DFT results

Within r2SCAN meta-GGA, a-C:H (36% H) containing one added Na atom (charge +1 e, most stable site in each amorphous cell, cell-averaged) (remark: this method missed its lab check; the glass is a bond-switching model) is found to have a distance from Na to its nearest atom of 2.25 Å.
Within PBE0-D3(BJ)//ωB97X-D3(BJ), MoSCl3⁺ formation from gas-phase MoSCl4 (e⁻ + MoSCl4 → MoSCl3⁺ + Cl + 2e⁻) (remark: not checked against measurements) is found to have a thermochemical threshold energy at 0 K of 10.40 eV.
Within DD-r²SCAN, the N_O defect in anatase TiO2 in I4_1/amd, tetragonal (global-minimum configuration found for each charge state) (remark: not checked against measurements) is found to have a lowest principal value of the elastic dipole (positive if it expands the crystal) (charge -1, Fermi level at the valence band top) of 0.7 eV, a middle principal value of the elastic dipole (positive if it expands the crystal) (charge -1, Fermi level at the valence band top) of 2.8 eV and a highest principal value of the elastic dipole (positive if it expands the crystal) (charge -1, Fermi level at the valence band top) of 6.5 eV.
the gas-phase reaction Ti(NHtBu)(NMe2)3 → Ti(NH2)(NMe2)3 + Me2C=CH2 was studied in transition-state theory on CCSD(T)//PBE0-D3(BJ) (remark: not checked against measurements), where its log10 of the high-pressure rate constant in s⁻¹ (200 °C) equals -18.7, its log10 of the high-pressure rate constant in s⁻¹ (300 °C) equals -13.1 and its log10 of the high-pressure rate constant in s⁻¹ (400 °C) equals -9.2.
one NO molecule on free-standing pristine hexagonal bilayer SiO2 (in its physisorption well on the way in) was studied in r²SCAN+rVV10, where its distance of its centre of mass from the sheet's mid-plane equals 4.37 Å, its angle between the line from the molecule's N to its O and the normal that points away from the sheet equals 173 degrees, its Bader charge of the molecule equals -0.01 e, its shortest distance from the molecule's O to the sheet's O equals 3.11 Å, its N-O bond length in the molecule equals 1.158 Å and its largest displacement of an atom of the sheet equals 0.04 Å.
Within DFT (PBEsol), interstitial N at the coincidence interface of Si-terminated CoSi2(111) with bcc Ta(110) (one solute atom per 1.22 nm², matched at 5:8 surface cells, rotated by 24.7°, Ta strained by 0.5% and -1.5%) (remark: not checked against measurements; an idealized interface, with no sites tried inside the Ta) is found to have a segregation energy from an interstitial site in bulk CoSi2 (negative if bound) (most stable site) of -3.78 eV.
An In atom (bonded to 6 O; 3.56 Å from the defect) at an O vacancy (charge 0; the missing O was bonded to 1 In, 1 Ga and 2 Zn; nearest metals In at 1.7 Å, Ga at 1.7 Å, Zn at 2.4 Å, Zn at 2.8 Å and In at 3.6 Å) in amorphous InGaZnO4 was studied in r2SCAN meta-GGA (remark: not checked against measurements; a learned potential made the glass; with the core hole its sign may differ), where its initial-state In 1s binding-energy shift (relative to its element's mean in the defect-free film) equals -0.30 eV and its initial-state In 1s binding-energy shift (relative to the same atom without the defect) equals -0.16 eV.
Within PW6B95-D3(BJ)//ωB97X-D3(BJ), the gas-phase reaction MoOF4 + SiH3NHSiH3 → Mo(N(SiH3)2)(OH)F4 (second reactant: a molecular model of an imide bridge; surface modeled: silicon nitride) (remark: not checked against measurements) is found to have a reaction enthalpy at 298 K of 49.4 kJ/mol.
Within HSE06 on r²SCAN+rVV10 geometries, polar orthorhombic HfO2 (space group Pca2_1) with 3.12% of the cations replaced by Ta and 1.56% of the anions replaced by N (fully relaxed, single Hf31TaO63N SQS) (remark: not checked against measurements) is found to have a theoretical band gap (counting any defect levels) of 5.1 eV.
Within rev-vdW-DF2, CO2(ads) on O-precovered Rh(211) with an O areal density of 15.0 × 10^14 cm⁻² (lateral cell area: 1.07 nm²) (remark: the surface itself rearranges; the search may have missed a lower arrangement of the layer) is found to have a net Bader charge on the adsorbate of 0.00 e, a work function change on adsorption of 0.00 eV and a highest harmonic wavenumber of the adsorbate of 2334 cm-1.
Within r²SCAN on r²SCAN+rVV10 geometries, reacted CO2 (inserted into a surface Si-Si bond) on OH/H-terminated Si(100)-(2×1) (one of each per dimer, all OH on the same side of the dimer row) (adsorbed at an areal density of 0.85/nm²) (remark: other products may be lower) is found to have a shift of the vacuum level by the adsorbate (relative to the adsorbate-free surface) of 0.27 eV.
The reaction [C2H5O]* + Hf(NMe2)4 → NMe2* + [C2H5O]Hf(NMe2)3 (Hf(NMe2)4 = tetrakis(dimethylamido)hafnium) at a full inhibitor layer of ethanol (bound by EtOH → C2H5O* + ½ H2; 6.7 per nm²), less one molecule per cell, on bare W(110) (1.48 nm² cell, gas at 10 Pa) was studied in transition-state theory on rev-vdW-DF2//r²SCAN+rVV10 (remark: not checked against measurements; from a constrained structure, not a true saddle; its electronic state is in doubt; the final products' energy is unknown; the reference layer relaxed to a lower form; with estimated vibrations), where its log10 of the net rate per site in s⁻¹, ignoring competing reactions (150 °C) equals -43.4, its log10 of the net rate per site in s⁻¹, ignoring competing reactions (250 °C) equals -36.4 and its log10 of the net rate per site in s⁻¹, ignoring competing reactions (350 °C) equals -31.7.